DFT results

crystal  space group  case  method  static dielectric constant κ
LiZn₂ScO₄  I4̄2m  constrained to the LiZn₂AlO₄ lattice  r2SCAN+D3(BJ)  7.1